Computed values

Task: estimate the PET-OMat-S (machine-learned potential) result for O3-sodium cobalt oxide (space group R-3m, no. 166) (under uniaxial strain of -1% in the [1-100] direction).
Answer: energy relative to the unstrained structure 0.808 meV per atom and uniaxial tensile stress (negative in compression) -2.692 GPa